Computed values

crystal; symmetry; functional; optical dielectric constant; ε0 − ε∞; refraction index; birefringence; reflectivity below the band gap; αe [Å³ per formula unit]
CsTaB2O6; Pmn2_1; DFT-r2SCAN; 3.21; 10.9; 1.79; 0.022; 0.080; 14.8